DFT results

TiAl3 (space group P63/mmc) by vdW-DF => density of states within about 0.2 eV of the Fermi energy 0.610 states/eV per atom
BaNiZn (space group P63/mmc) by DFT (PBEsol) => density of states within about 0.2 eV of the Fermi energy 0.509 states/eV per atom, Drude ħω_p (rms average over x, y and z) 3.829 eV, Drude plasma frequency for light polarized in the basal plane 3.936 eV, c-axis Drude plasma frequency 3.606 eV, direction-averaged ρλ 18.00 10⁻¹⁶ Ω m², ρ0λ within the basal plane 17.59 10⁻¹⁶ Ω m²